According to r²SCAN, Sn-119 Mossbauer data on SnCu$_{2}$Pa (P6$_{3}$/mmc, no. 194) has an isomer shift against CaSnO3 or SnO2 (Sn) of 1.53 mm/s, a quadrupole splitting (Sn) of 0.64 mm/s, a field gradient Vzz (Sn) of -7.73 ×10²¹ V/m² and a field gradient's asymmetry (Sn) of 0.00. According to r2SCAN+rVV10, SrBa$_{3}$As$_{3}$ (P2$_{1}$3, no. 198) has a magnetisation of 0.010 T and a spin polarisation at Fermi level of -10 %. At the HSE level, C12H19Cl3N2O (P1) shows a theoretical band gap of 4.63 eV. According to r²SCAN, NiSc$_{2}$GeSi (C2/m, no. 12) has a site moments (Ni) of 0.04 μB. According to r²SCAN, ScPt$_{2}$Ba$_{3}$O$_{9}$ (P$\bar{3}$m1, no. 164) has a site moments (Pt) of 0.17 μB. At the r²SCAN level, FeCu$_{2}$Se$_{4}$ (Imma, no. 74) shows a mean Bader basin volume (Cu) of 13.4 Å³, a mean Bader basin volume (Fe) of 10.5 Å³ and a mean Bader basin volume (Se) of 25.2 Å³. At the r2SCAN+U level, VGaF$_{4}$ (C2/c, no. 15) shows a log moment slope with log volume of -0.02 and a hydrostatic bulk modulus of 36.2 GPa. At the r²SCAN level, AlPd$_{8}$Mg$_{2}$ (C2/m, no. 12) shows a unscreened plasma energy of free electrons of 4.33 eV, a least unscreened plasma energy over polarisations of 3.46 eV, a plasmonic quality −ε1/ε2 at 633 nm of 0.38, a sunlight absorbed by an opaque piece of 37 %, a daylight through a 10 nm film of 26 % and a width of hyperbolic range of 0.00 eV. According to r2SCAN+rVV10, PtCs$_{4}$P$_{2}$ (R$\bar{3}$m, no. 166) has a formation energy of -0.51 eV per atom. At the r2SCAN+rVV10 level, In$_{2}$CuAgSe$_{4}$ (I$\bar{4}$2m, no. 121) shows a bulk over shear modulus of 3.44, a longitudinal sound speed of 3.80 km/s, a transverse sound speed of 1.74 km/s, a mean sound speed of 1.96 km/s, a Debye temperature of 198 K and a minimum lattice thermal conductivity of 0.46 W/(m K). According to r2SCAN+U+rVV10, WTl$_{2}$OCl$_{5}$ (I4mm, no. 107) has a formation energy of -1.29 eV per atom. At the r²SCAN level, GaMnMo (I4mm, no. 107) shows a states at the Fermi level of 0.53 per eV per atom.